Ag2InBSe4 (#82) by DFT (PBEsol) → bulk modulus B 66 GPa
silver cadmium sulfide Ag2CdS4 (#88) by DFT (PBEsol) → bulk modulus B 68 GPa